formula	space group	functional	average volume per atom [Å^3/atom]
Zr3SnO8	P-43m	r2SCAN+rVV10	11.2
Nd5ZnSe4	I4/m	r2SCAN+rVV10	26.6